Simulation summary

Zr2PdSb3 (P-4m2), 121Sb Mössbauer spectrum by r2SCAN meta-GGA → average Mössbauer isomer shift (IS) referenced to InSb 0.61 mm/s
TaVFe2Sb2 (Pm), 121Sb Mössbauer spectrum by r2SCAN meta-GGA → average Mössbauer isomer shift (IS) referenced to InSb 3.28 mm/s